At the PBEsol level, LiBGeO₄ (space group I4̄) (biaxial ε_∥ = -1.2%, (001) plane) shows an average electron effective mass of 0.58 m_0.
At the r2SCAN level, Ge₅Si₂C₃ (space group Cm) shows a density of states within about 0.2 eV of the Fermi energy of 0.224 states/eV per atom.
According to r2SCAN, Si₂CGe (space group Pmn2₁) has an atomic volume of 14.9 Å³ per atom.
At the r2SCAN level, PbSi5C3Ge3 (space group P3m1) shows a density of states within about 0.4 eV of the Fermi energy of 0.126 states/eV per atom.
According to vdW-DF-cx, NiCuSn₈ (space group C222) has a ΔH_f of -0.05 eV atom⁻¹.
According to PBEsol, ordered Zr₀.₅Ti₀.₅O₂ (space group C2/m) (biaxial ε_∥ = +1.5%, (010) plane) has a strain-induced change in total energy of 5.905 meV atom⁻¹ and a mean in-plane normal stress in the tension-positive convention of 4.649 GPa.
At the PBE level, Y2GaSn2As (space group Amm2) (-1.6% uniaxial strain along [100]) (remark: doubtful) shows a strain-induced change in total energy of 1.853 meV atom⁻¹.
As measured, unstrained Ta3Si (A15, Pm-3n) has a band gap of 0 eV (a metal, no gap). At the PBEsol level, A15 Ta₃Si (space group Pm3̄n) (uniaxial strain ε = +3% along [110]) shows a calculated bandgap of 0.00 eV.
According to PET-OMat-S (machine-learned potential), Zn4SSeTe2 (space group P-42m) (remark: without LO-TO splitting) has a maximum zone-center phonon frequency (no LO-TO splitting) of 246 cm-1.
At the PBE level, CrCoCuPb (space group F4̄3m) (remark: doubtful) shows a ΔH_f of 0.48 eV atom⁻¹.
At the LDA level, Ta₂Nb₄C₃ (space group C2/m) (50% unlike-species pairs, C2/m ordering) shows a density of states within about 0.2 eV of the Fermi energy of 0.387 states/eV per atom.
At the PET-OMat-S (machine-learned potential) level, Ca₂BiNbO₆ (space group P4/mmm) shows an atomic volume of 15.3 Å³ per atom.
At the PBEsol level, Ba₃ZrTi₂O₉ (space group P4mm) shows an atomic volume of 13.4 Å³ per atom.
At the rev-vdW-DF2 level, PbZrCSe (space group R3m) (remark: doubtful) shows a density of states within about 0.2 eV of the Fermi energy of 0.274 states/eV per atom.
At the r2SCAN+D3(BJ) level, InSbS₃ (space group C2/m) shows an atomic volume of 23.1 Å³ per atom.
At the PBE0@PBE level, a 2D sheet of Pt₃TeS₂Se₃ (+1% in-plane biaxial strain) shows a calculated bandgap of 2.55 eV.
At the PW91 level, LaPt₂B (space group P6₂22) shows a calculated bandgap of 0.00 eV.
At the PBE level, Hf₂S (space group P6₃/mmc) (biaxial ε_∥ = +0.5%, (112̄0) plane) shows a density of states within about 0.2 eV of the Fermi energy of 0.455 states/eV per atom, a strain-induced change in total energy of 0.678 meV atom⁻¹ and a mean in-plane normal stress in the tension-positive convention of 1.236 GPa.
When unstrained CaLa2S4 (Th3P4 type, I-43d) is measured, the band gap is 2.7 eV (powder). According to HSE06@PBE, CaLa₂S₄ (space group I4̄2d) (biaxial ε_∥ = -1%, (001) plane) has a calculated bandgap of 3.04 eV.
At the PBEsol level, AgPbAs (space group P4₂/mmc) (3 GPa) shows a lattice constant a of 4.849 angstrom, a lattice constant c of 6.553 angstrom, a crystal density of 8.404 g/cm^3, a nearest-neighbor distance averaged over all atoms of 2.592 angstrom, a shortest center-to-vertex distance in the Ag coordination polyhedron of 2.425 angstrom and a first-shell Ag bond distance (max.) of 2.425 angstrom.
According to PBEsol, a 2D sheet of GeSe has an electron affinity (EA) of 3.44 eV.
When Ni2Ge (Pnma) is measured, the formation enthalpy is -0.38 eV/atom (298 K). According to TPSS, Ni₂Ge (space group P6₃/mmc) (remark: doubtful: it includes the strain energy of another functional's geometry) has a ΔH_f of -0.34 eV atom⁻¹.
At the LDA level, AuSn₄ (space group Ccce) (uniaxial strain ε = +1.2% along [001]) (remark: doubtful) shows a strain-induced change in total energy of 0.979 meV atom⁻¹.
According to PBEsol, BaZnOS (space group Cmcm) (+3.6% biaxial strain in the (100) plane, other dimensions held) has a nearest-neighbor distance averaged over all atoms of 2.309 angstrom, a shortest center-to-vertex distance in the S coordination polyhedron of 2.327 angstrom and a first-shell S bond distance (max.) of 2.327 angstrom.